Computed values

La<sub>4</sub>Al<sub>2</sub>O<sub>9</sub> [P2<sub>1</sub>/c, No. 14], N substituting for O (NO), site multiplicity 4, Wyckoff letter e, coordinates 0.06 0.74 0.88 | r²SCAN with HSE06 band edges | zero phonon line (electron capture at charge 0) 3.47 eV | relaxation energy (electron capture at charge 0) 1.12 eV | mean phonon energy (electron capture at charge 0) 61 meV | lower bound on the Huang Rhys factor (electron capture at charge 0) 18.5 | classical barrier to nonradiative capture (electron capture at charge 0) 1.23 eV | emission peak if radiative (electron capture at charge 0) 2.35 eV
GaSe<sub>2</sub> [P1, No. 1], O substituting for Se (OSe), on the 1a site, fractional coordinates 0.84, 0.42, 0.97 | r²SCAN+rVV10 with HSE06 band edges | emission width at 300 K (hole capture at charge -1) 0.34 eV
Mg<sub>3</sub>In<sub>2</sub>Se<sub>6</sub> (11-20) surface [R3, No. 146], top layer In<sub>2</sub>Se<sub>3</sub>, then Mg<sub>2</sub>Se<sub>2</sub>, from the bulk band edges | r²SCAN+rVV10 | ionization potential 6.2 eV
V<sub>7</sub>Al<sub>45</sub> [C2/m, No. 12], Al–V antisite pair, charge: 0 | r2SCAN meta-GGA | energy to exchange two nearby atoms 0.82 eV